DFT results

Q: What does rev-vdW-DF2//r2SCAN+rVV10 give for the reaction Ru(EtCp)2 → C14H17Ru* + H* (by C-H scission; Ru(EtCp)2 = bis(ethylcyclopentadienyl)ruthenium) at a full inhibitor layer of methanethiol (bound by MeSH → CH3S* + ½ H2; 6.3 per nm²), less one molecule per cell, on clean ruthenium (0001) surface (cell footprint 1.57 nm²) (remark: not checked against measurements)?
A: The transition-state energy (relative to the separated reactants) is 0.70 eV, the activation barrier (from the adsorbed state) is 1.37 eV, the shift of the transition-state energy by the inhibitor (inhibited less uninhibited surface, each at its best site) is 2.54 eV and the reaction energy (from the separated reactants to the adsorbed products) is 0.15 eV.

Q: What does rev-vdW-DF2//r2SCAN+rVV10 give for the reaction WCl5 → WCl4* + Cl* on amorphous Al₂O₃ with 7.2 OH/nm² (cell footprint 1.11 nm²) (remark: r2SCAN+rVV10 missed its lab check on barriers; a higher saddle may lie on the way; an unconfirmed saddle; one patch of a glass that a learned potential made; other bonds change too; the slab has a lower form)?
A: The transition-state energy (relative to the separated reactants) is -1.46 eV.

Q: What does HSE06-D3(BJ)//r2SCAN+rVV10 give for the reaction [C11H19O2]* + HfCp(NMe2)3 → NMe2* + [C11H19O2]Hf(C5H5)(NMe2)2 (HfCp(NMe2)3 = (cyclopentadienyl)tris(dimethylamido)hafnium) at a full inhibitor layer of 2,2,6,6-tetramethyl-3,5-heptanedione (enol) (bound by Hthd + NH2* → C11H19O2* + NH3; 1.7 per nm²) on amorphous Si3N4 with 4.3 NH2 and 4.3 NH per nm² (1.16 nm² cell) (remark: not checked against measurements; from a constrained structure, not a true saddle; its edge-sharing tetrahedra may be unusually reactive; one patch of a glass that a learned potential made; the slab has a lower form)?
A: The transition-state energy (relative to the separated reactants) is 7.12 eV and the activation barrier (from the adsorbed state) is 7.87 eV.

Task: estimate the r2SCAN+rVV10 result for the reaction O-[C2H6ClSi]* + HfCl4 → O-HfCl3* + [C2H6ClSi]Cl at a full inhibitor layer of dichlorodimethylsilane (bound by SiMe2Cl2 + H* → SiC2H6Cl* + HCl; 2.8 per nm²) on amorphous SiO2 with 4.1 OH per nm² (1.45 nm² cell) (remark: not checked against measurements; one patch of a glass that a learned potential made; the slab has a lower form).
Answer: transition-state energy (relative to the separated reactants) 1.44 eV, activation barrier (from the adsorbed state) 1.92 eV, reaction energy (from the separated reactants to the adsorbed products) 0.12 eV and reaction energy (from the separated reactants to the separated products) 0.43 eV

Q: What does r2SCAN on r2SCAN+rVV10 geometries give for the reaction Si-O + HF → Si-F + H-O of one molecule with one Si-O bond in carbon-doped oxide (SiCOH) with one CH3 per Si (amorphous Si₂₂C₂₂O₃₃H₆₆ model) (min. found across such bonds) (remark: barely checked against measurements; the glass is a bond-switching model; probably about 0.2 eV too low, to judge by coupled cluster on molecules; a higher saddle may lie on the way)?
A: The transition-state energy (relative to the free gas and the empty glass) is 0.68 eV.

Q: What does ωB97M-V//r2SCAN+rVV10 give for the reaction O-H* + HfCp2Cl2 → O-Hf(C5H5)Cl2* + CpH (HfCp2Cl2 = dichlorobis(cyclopentadienyl)hafnium) at a full inhibitor layer of (dimethylamino)trimethylsilane (bound by SiMe3(NMe2) + H* → SiC3H9* + C2H7N; 2.5 per nm²) on amorphous HfO₂ with 6.7 OH/nm² (cell footprint 1.19 nm²) (remark: not checked against measurements; from a constrained structure, not a true saddle; one patch of a glass that a learned potential made)?
A: The transition-state energy (relative to the separated reactants) is 1.88 eV, the activation barrier (from the adsorbed state) is 2.82 eV and the shift of the transition-state energy by the inhibitor (inhibited less uninhibited surface, each at its best site) is 2.54 eV.

Q: What does r2SCAN+rVV10 give for the reaction HfCp(NMe2)3 → C11H22HfN3* + H* (by C-H scission; HfCp(NMe2)3 = (cyclopentadienyl)tris(dimethylamido)hafnium) at a full inhibitor layer of benzenethiol (bound by PhSH → C6H5* + S* + ½ H2; 2.0 per nm²), less one molecule per cell, on clean tungsten (110) surface (cell footprint 1.48 nm²) (remark: not checked against measurements)?
A: The transition-state energy (relative to the separated reactants) is -1.02 eV, the activation barrier (from the adsorbed state) is 0.76 eV, the shift of the transition-state energy by the inhibitor (inhibited less uninhibited surface, each at its best site) is 2.19 eV and the reaction energy (from the separated reactants to the adsorbed products) is -1.94 eV.

Q: What does rev-vdW-DF2//r2SCAN+rVV10 give for the reaction [C4H9S]* + Ru(EtCp)2 → EtCp* + [C4H9S]Ru(EtCp) (Ru(EtCp)2 = bis(ethylcyclopentadienyl)ruthenium) at a full inhibitor layer of butanethiol (bound by BuSH → C4H9S* + ½ H2; 6.1 per nm²) on clean copper (111) surface (cell footprint 1.48 nm²) (remark: not checked against measurements; a surface atom is drawn up, over an unknown barrier; an inhibitor lifts off the surface, over an unknown barrier; includes a rearrangement of the surface; the top may be a constrained point on the way into the layer)?
A: The transition-state energy (relative to the separated reactants) is 3.63 eV.

Task: estimate the r2SCAN+rVV10 result for the reaction Mo(CO)6 → Mo(CO)5* + CO* at a full inhibitor layer of methanethiol (bound by MeSH → CH3S* + ½ H2; 7.8 per nm²), less one molecule per cell, on clean molybdenum (110) surface (cell footprint 1.54 nm²) (remark: not checked against measurements; from a constrained structure, not a true saddle; other bonds change too; the inhibitors move aside, over an unknown barrier).
Answer: transition-state energy (relative to the separated reactants) 1.12 eV, activation barrier (from the adsorbed state) 1.61 eV and shift of the transition-state energy by the inhibitor (inhibited less uninhibited surface, each at its best site) 6.44 eV

Task: estimate the ωB97M-V//r2SCAN+rVV10 result for the reaction [C2H3O2]* + MoO2Cl2 → Cl* + [C2H3O2]MoO2Cl* at a full inhibitor layer of acetic acid (bound by AcOH + OH* → C2H3O2* + H2O; 3.9 per nm²) on amorphous Ta2O5 with 4.7 OH per nm² (1.27 nm² cell) (remark: not checked against measurements; a lower path may exist; one patch of a glass that a learned potential made; the reference layer relaxed to a lower form; the slab has a lower form; the top may be a constrained point on the way into the layer).
Answer: transition-state energy (relative to the separated reactants) -0.59 eV

Task: estimate the r2SCAN+rVV10 result for the reaction Ru(EtCp)2 → C14H17Ru* + H* (by C-H scission, on the surface's metal atoms; Ru(EtCp)2 = bis(ethylcyclopentadienyl)ruthenium) at a full inhibitor layer of butylamine (bound by BuNH2 → C4H10N* + ½ H2; 5.6 per nm²) on clean TiN(100) (cell footprint 1.78 nm²) (remark: not checked against measurements; a higher saddle may lie on the way; from a constrained structure, not a true saddle; other bonds change too).
Answer: transition-state energy (relative to the separated reactants) 2.33 eV and shift of the transition-state energy by the inhibitor (inhibited less uninhibited surface, each at its best site) 2.01 eV

Q: What does r2SCAN+rVV10 give for the reaction Si-N + NH3 → Si-NH2 + H-N of one molecule with one Si-N bond in amorphous SiOCN with 11% H (modelled as Si40O40N18C10H14) (lowest found in a search over such bonds) (remark: barely checked against measurements; the glass is a bond-switching model; probably about 0.2 eV too low, to judge by coupled cluster on molecules)?
A: The transition-state energy (relative to the free gas and the empty glass) is 0.35 eV.

Task: estimate the PBE0-D3(BJ) on r2SCAN+rVV10 geometries result for the reaction Nb-O + H2O → Nb-OH + H-O of one molecule with one Nb-O bond in a-Nb₂O₅ (one typical bond, r = 2 Å, θ(Nb–O–Nb) = 163°, nearest neighbors of attacked Nb: 6 O, of leaving O: 2 Nb) (remark: barely checked against measurements; a learned potential made the glass; other bonds change too; probably about 0.2 eV too low, to judge by coupled cluster on molecules; the search is unsure in glasses with a metal; the attacked bond doesn't fully break).
Answer: transition-state energy (relative to the free gas and the empty glass) 0.69 eV

Task: estimate the r2SCAN on r2SCAN+rVV10 geometries result for the reaction Si-O + NH3 → Si-NH2 + H-O of one molecule with one Si-O bond in Si₃₀C₁₀O₅₅H₃₀ model of organosilicate glass (SiCOH) with a methyl-to-silicon ratio of 1:3 (one typical bond, r = 1.6 Å, θ(Si–O–Si) = 153°, nearest neighbors of attacked Si: 4 O, of leaving O: 2 Si) (remark: barely checked against measurements; the glass is a bond-switching model; probably about 0.2 eV too low, to judge by coupled cluster on molecules).
Answer: transition-state energy (relative to the free gas and the empty glass) 2.01 eV and activation barrier (from the molecule's lowest state beside the bond) 0.56 eV

Q: What does r2SCAN+rVV10 give for the reaction C6H17N2Si* + H2 → SiMe2(NMe2)2 + H* at a full inhibitor layer of bis(dimethylamino)dimethylsilane (bound by SiMe2(NMe2)2 → SiC6H17N2* + ½ H2; 0.7 per nm²) on clean cobalt (0001) surface (cell footprint 1.47 nm²) (remark: this method missed its lab check on layers' densities and losses; a higher saddle may lie on the way)?
A: The transition-state energy (relative to the separated reactants) is 0.38 eV.

Q: What does r2SCAN+rVV10 give for the reaction Zr-O + NH3 → Zr-NH2 + H-O of one molecule with one Zr-O bond in amorphous ZrO2 (lowest found in a search over such bonds) (remark: barely checked against measurements; a learned potential made the glass; probably about 0.2 eV too low, to judge by coupled cluster on molecules; the search is unsure in glasses with a metal; the molecule may have easier ways to react; the attacked bond doesn't fully break)?
A: The transition-state energy (relative to the free gas and the empty glass) is 0.21 eV.